Formula	System	Functional	Remark	Result
amorphous InGaZnO4 of low density (4.75 g/cm³)	Zn atom (neighbours O at 1.90, 2.03 and 2.20 Å; H at 1.68 Å; nearest metal Zn at 2.68 Å; 1.68 Å from the defect) at an O vacancy holding one H (charge 0; as H on metal; the missing O was bonded to 2 In and 1 Zn; nearest metals In at 2.1 Å, Zn at 2.2 Å, In at 2.4 Å, Ga at 3.1 Å and Ga at 3.8 Å)	HSE06 on r2SCAN geometries	a learned potential made the glass; it may ionize in a larger cell; this form is never the stable one in HSE06	net s spin on the atom (in its PAW sphere) 0.006 electrons; net p spin on the atom (in its PAW sphere) 0.004 electrons; net d spin on the atom (in its PAW sphere) 0.003 electrons
amorphous InGaZnO_x (In/Ga/Zn molar ratio 5/1/6)	O atom (neighbours Ga at 1.97 Å (which has 5 O), Zn at 2.01 Å (4 O), In at 2.19 Å (4 O), In at 2.27 Å (4 O); 2.77 Å from the defect) at an O vacancy with one H 3.5 Å away (charge 0; as H on metal; the missing O was bonded to 3 In; the metals nearest to the vacant site are In at 2.0 Å, In at 2.3 Å, In at 2.5 Å, In at 2.8 Å and Zn at 3.4 Å)	r²SCAN	a learned potential made the glass; it may ionize in a larger cell; this form is never the stable one in HSE06	net s spin on the atom (in its PAW sphere) 0.006 electrons; net p spin on the atom (in its PAW sphere) 0.057 electrons
amorphous In-Zn oxide (In:Zn = 1:1)	In atom (neighbours O at 2.07, 2.08, 2.12, 2.14 and 2.18 Å; nearest metal Zn at 3.00 Å; 4.43 Å from the defect) at an O vacancy holding one H (charge 0; as H on metal; the missing O was bonded to 2 In and 1 Zn; nearest metals Zn at 1.9 Å, In at 2.1 Å, In at 2.9 Å, In at 3.2 Å and In at 3.4 Å)	r²SCAN	a learned potential made the glass; it may ionize in a larger cell; this form is never the stable one in HSE06	net s spin on the atom (in its PAW sphere) 0.004 electrons; net p spin on the atom (in its PAW sphere) 0.003 electrons; net d spin on the atom (in its PAW sphere) 0.001 electrons
a-GaZnO (Ga:Zn = 2:1)	O atom (neighbours Ga at 1.86 Å (which has 4 O), Ga at 1.89 Å (5 O), Ga at 1.99 Å (4 O); 2.48 Å from the defect) at an O vacancy (charge +1; the missing O was bonded to 2 Ga and 1 Zn; nearest metals Ga at 1.6 Å, Zn at 1.8 Å, Ga at 3.1 Å, Zn at 3.3 Å and Ga at 3.5 Å)	r²SCAN	a learned potential made the glass; this form is never the stable one in HSE06	net s spin on the atom (in its PAW sphere) 0.014 electrons; net p spin on the atom (in its PAW sphere) 0.076 electrons
amorphous InGaZnO_x (In/Ga/Zn molar ratio 1/4/1)	Ga atom (neighbours O at 1.86, 1.87, 1.90, 2.00 and 2.00 Å; nearest metal Zn at 3.09 Å; 4.56 Å from the defect) at an O vacancy holding one H (charge 0; as H on metal; the missing O was bonded to 2 Ga; nearest metals Ga at 1.7 Å, Ga at 2.1 Å, Ga at 2.7 Å, Zn at 2.8 Å and Zn at 3.1 Å)	r²SCAN	a learned potential made the glass; it may ionize in a larger cell; this form is never the stable one in HSE06	net s spin on the atom (in its PAW sphere) 0.002 electrons; net p spin on the atom (in its PAW sphere) 0.001 electrons; net d spin on the atom (in its PAW sphere) 0.000 electrons
amorphous Ga-Zn oxide (Ga:Zn = 1:5)	Zn atom (neighbours O at 1.91, 1.96, 1.98 and 2.19 Å; nearest metal Zn at 2.87 Å; 4.74 Å from the defect) at an O vacancy holding one H (charge 0; as H on metal; the missing O was bonded to 1 Ga and 3 Zn; nearest metals Zn at 1.6 Å, Ga at 1.9 Å, Zn at 2.3 Å, Zn at 2.3 Å and Ga at 3.2 Å)	r²SCAN	a learned potential made the glass; it may ionize in a larger cell; this form is never the stable one in HSE06	net s spin on the atom (in its PAW sphere) 0.003 electrons; net p spin on the atom (in its PAW sphere) 0.001 electrons; net d spin on the atom (in its PAW sphere) 0.003 electrons
a-Ga2O3	Ga atom (neighbours O at 1.82, 1.85, 1.86 and 1.87 Å; nearest metal Ga at 3.05 Å; 5.21 Å from the defect) at an O vacancy holding one H (charge 0; as H on metal; the missing O was bonded to 4 Ga; nearest metals Ga at 1.7 Å, Ga at 2.2 Å, Ga at 2.2 Å, Ga at 2.3 Å and Ga at 3.4 Å)	LAK on r2SCAN geometries	a learned potential made the glass; this form is never the stable one in HSE06	net s spin on the atom (in its PAW sphere) 0.004 electrons; net p spin on the atom (in its PAW sphere) 0.002 electrons; net d spin on the atom (in its PAW sphere) 0.001 electrons
amorphous InGaZnO_x (In/Ga/Zn molar ratio 2/3/1)	O atom (neighbours In at 2.06 Å (which has 6 O), In at 2.09 Å (4 O), In at 2.12 Å (6 O); 3.33 Å from the defect) at an O vacancy with one H 4.0 Å away (charge 0; as H on metal; the missing O was bonded to 2 In and 2 Ga; the metals nearest to the vacant site are In at 1.7 Å, Zn at 1.8 Å, Ga at 2.2 Å, Ga at 3.2 Å and Ga at 3.6 Å)	LAK on r2SCAN geometries	a learned potential made the glass; it may ionize in a larger cell; this form is never the stable one in HSE06	net s spin on the atom (in its PAW sphere) 0.006 electrons; net p spin on the atom (in its PAW sphere) 0.053 electrons
amorphous InGaZnO_x (In/Ga/Zn molar ratio 1/1/2)	O atom (neighbours Ga at 1.86 Å (which has 3 O), Zn at 2.01 Å (4 O), Zn at 2.04 Å (4 O), Zn at 2.06 Å (4 O); H at 2.14 Å; 2.14 Å from the defect) at an O vacancy with one H 3.4 Å away (charge 0; as H on metal; the missing O was bonded to 2 Ga and 1 Zn; the metals nearest to the vacant site are Ga at 1.3 Å, Ga at 2.0 Å, Zn at 2.6 Å, Zn at 3.1 Å and Zn at 3.4 Å)	r²SCAN	a learned potential made the glass; this form is never the stable one in HSE06	net s spin on the atom (in its PAW sphere) 0.005 electrons; net p spin on the atom (in its PAW sphere) 0.065 electrons
a-InGaO (In:Ga = 1:2)	In atom (neighbours O at 2.05, 2.09, 2.11 and 2.11 Å; nearest metal Ga at 3.18 Å; 4.82 Å from the defect) at an O vacancy holding one H (charge 0; as H on metal; the missing O was bonded to 1 In and 2 Ga; nearest metals Ga at 1.8 Å, In at 2.2 Å, Ga at 2.3 Å, Ga at 3.3 Å and Ga at 3.7 Å)	r²SCAN	a learned potential made the glass; this form is never the stable one in HSE06	net s spin on the atom (in its PAW sphere) 0.003 electrons; net p spin on the atom (in its PAW sphere) 0.006 electrons; net d spin on the atom (in its PAW sphere) 0.007 electrons